DFT results

Calculations on Mn2Fe2HfZrSi4 [C222] with DFT-r2SCAN yield an a-axis length of 5.211 angstrom, a lattice constant b of 10.51 angstrom, a unit cell dimension c of 5.213 angstrom, a crystal density of 7.019 g/cm³, an average distance from each atom to its closest neighbor of 2.435 angstrom and a mean bond length at the Fe site for 4-fold coordination of 2.362 angstrom.
With r2SCAN+D3(BJ), we obtain for LaY2F3At6 [Cm] a calculated Eg^dir of 2.411 eV.